Computed values

Compound	Space group	Case	Functional	Remark	Magnetic moment [μB/atom]
Li3UO4	I4/mmm	(100) surface, 4.4 Å film	PBEsol+U	-	0.12
monoclinic BiMnCa<sub>2</sub>O<sub>6</sub>(010)	C2/m	5.6 Å slab	DFT-PBEsol	not the ground state	0.20
orthorhombic CrB<sub>4</sub>(001)	Pnnm	4.2 Å slab	BEEF-vdW	-	0.22
Cr2GaC	R-3m	(11-20) surface, 5.7 Å film	DFT (r2SCAN)	-	1.04